DFT results

With PBE0, we obtain for monoclinic Cs2KRbS6 (Cm) a computed bandgap energy of 3.27 eV.

Calculations on orthorhombic FeC4O4 (Ibam) with vdW-DF-cx yield a computed bandgap energy of 2.12 eV.

Calculations on orthorhombic Mg2PtPd3 (Cmmm) (+2.25% (001) biaxial strain) with LDA yield a computed bandgap energy of 0.00 eV.

With r²SCAN, we obtain for trigonal CaSnSeO6 (P312) a computed bandgap energy of 2.91 eV.

Calculations on PdB2SiO6 (R-3) with PBEsol+DMFT yield a computed bandgap energy of 3.23 eV.

With HSE12, we obtain for monoclinic C10H2I2O2S2 (P21/c) a computed bandgap energy of 1.99 eV.

With r²SCAN, we obtain for rhombohedral Sc4Si3GeO14 (R-3m) a computed bandgap energy of 4.12 eV.

Calculations on monoclinic Sn4H8N2S2 (C2/c) with GW (G₀W₀@r2SCAN) yield a computed bandgap energy of 2.74 eV.

Calculations on tetragonal LaAu2Si2 (P4/nmm) with HSE06 yield a computed bandgap energy of 0.00 eV.

With r²SCAN, we obtain for tetragonal URuGa5 (P4/mmm) (shear strain of +3.6% between the [110] and [001] directions) (remark: not the ground state) a computed bandgap energy of 0.00 eV.

With rSCAN, we obtain for hexagonal WAu5 (P-62m) a computed bandgap energy of 0.00 eV.

Calculations on monoclinic Pd2Cu3In2 (C2/m) (at the lattice parameters of Pd2Au3In2) with r²SCAN yield a computed bandgap energy of 0.00 eV.